## amorphous InGaZnO4, In atom (bonded to 6 O; 3.54 Å from the defect) at an O vacancy (charge 0; the missing O was bonded to 2 In, 1 Ga and 1 Zn; nearest metals In at 1.8 Å, Zn at 1.9 Å, Ga at 2.2 Å, In at 2.7 Å and Zn at 3.2 Å)
DFT-r2SCAN results
remark: such values missed their lab check, which had only other elements; a learned potential made the glass
C_Q(¹¹⁵In): -231 MHz
EFG tensor asymmetry: 0.47